a (100)-oriented BaNi2S4 surface (P2_1/m) (Ba termination above 2 S, from the bulk band edges) was studied in hybrid DFT (HSE06), where its E_vac − E_CBM equals 2.6 eV.
The (110) surface of Nb6RuPd (Pm-3) (ending in 2 Nb over 2 Nb and 2 Nb) was studied in DFT (r2SCAN), where its electron work function equals 3.8 eV.
A random substitutional alloy of Ga1.875Y0.125O3 (C2/m) was studied in hybrid DFT (HSE06), where its computed Eg^SOC equals 4.15 eV and its computed Eg (direct) equals 4.32 eV.
N_O in LiGaW2O8 (P2/c) (site 4g at 0.39 0.12 0.91) was studied in DD-RSH-CAM, where its (+3/+2) level relative to the valence band maximum equals 2.05 eV, its (+3/+2) level's depth below the conduction band minimum equals 3.85 eV, its (0/−1) level relative to the valence band maximum equals 2.86 eV and its (0/−1) level's depth below the conduction band minimum equals 3.04 eV.
V_Sb in TlSbP2S6 (P2_1) (in the growth that favours it most) was studied in r2SCAN+rVV10 with HSE06 band edges, where its defect formation energy E^f for a mid-gap Fermi level equals 0.41 eV.
Within r2SCAN+rVV10, the (010) surface of Ag2HgSnS4 (Pmn21) (ending in Ag2S2 over S, from the bulk band edges) is found to have an E_vac − E_CBM of 5.3 eV.
Within hybrid DFT (HSE06), a (111) slab of Y2(CO3)3 (yttrium carbonate) (I2_13) (3 O termination above 3 O and YC3O3, from the bulk band edges) is found to have an ionisation energy of 9.4 eV.
Within r2SCAN+U+rVV10, VOCl (Pmmn) is found to have an overall nucleus-to-nucleus thickness of the 2D sheet of 5.25 Å, a lattice strain on going from bulk to free-standing monolayer of 0.0 %, a center-to-center distance between adjacent layers in the bulk of 7.92 Å and a shortest interatomic distance between layers of 3.65 Å.
A (100) slab of MnTe2 (manganese ditelluride) (Pnnm) (Te termination above Mn) was studied in DFT (r2SCAN), where its magnetic moment within the atomic spheres of the uppermost Mn atoms equals 4.00 Bohr magnetons.
Within r2SCAN+rVV10, Ta/Te site exchange in Ta2Te3 (C2/m) (charge: 0) is found to have a close anti-site pair energy of 4.50 eV.
Within DFT (r2SCAN), the (107) surface of Co3Ni4 (I4/mmm) (ending in Co3Ni4 over Co3Ni4) is found to have an electron work function of 5.0 eV.
Gd2Ni2O5 (P4/mmm) was studied in r2SCAN+U, where its mean atomic volume equals 12 Å^3/atom.